Computed values

* HfPtSSe₃ [P3m1, #156], (0001)-plane biaxial strain: +1.5%: rVV10 (remark: without LO-TO splitting) top zone-centre optical mode 274 cm⁻¹
* Ti₂NbV₂Fe [C2/m, #12], -4.5% biaxial strain in (100), no Poisson relaxation: PET-OMat-S (machine-learned potential) (remark: without LO-TO splitting) top zone-centre optical mode 446 cm⁻¹
* Cs₂ThBr₅I [I4mm, #107], +0.8% [100] uniaxial strain: DFT (r2SCAN) (remark: without LO-TO splitting) top zone-centre optical mode 187 cm⁻¹
* Cd₂MgSeTe₂ [Imm2, #44]: PET-OMAD-S (machine-learned potential) (remark: without LO-TO splitting) top zone-centre optical mode 260 cm⁻¹
* In₄P₃Sb [R3m, #160]: PET-MAD-S 1.6 (machine-learned potential) (remark: without LO-TO splitting) top zone-centre optical mode 328 cm⁻¹
* TiTa5Pt2 [P-4m2]: DFT (PBEsol) (remark: without LO-TO splitting) top zone-centre optical mode 343 cm⁻¹
* Sc₂GeSe [P6₃/mmc, #194]: MACE-MPA-0 (machine-learned potential) (remark: without LO-TO splitting) top zone-centre optical mode 247 cm⁻¹
* CeNI [P4/nmm, #129]: HSE06+D3(BJ) (remark: without LO-TO splitting) top zone-centre optical mode 577 cm⁻¹
* TaSi [Pnma, #62], -0.5% [001] uniaxial strain: DFT (r2SCAN) (remark: without LO-TO splitting) top zone-centre optical mode 449 cm⁻¹
* HfCr5Ga2 [P-4m2]: PET-OMat-S (machine-learned potential) (remark: without LO-TO splitting) top zone-centre optical mode 326 cm⁻¹
* CaHfSi₂O₇ [C2, #5]: SevenNet-0+D3(BJ) (machine-learned potential) (remark: without LO-TO splitting) top zone-centre optical mode 991 cm⁻¹
* La₂AsTe [R3̄m, #166]: DFT (r2SCAN) (remark: without LO-TO splitting) top zone-centre optical mode 169 cm⁻¹